{"formula": "Sr2Hg3ZnGa4", "sg": "P-4m2", "xc": "MVS", "electronic DOS in a window of about ±0.2 eV centered on the Fermi energy [states/eV per atom]": 0.318}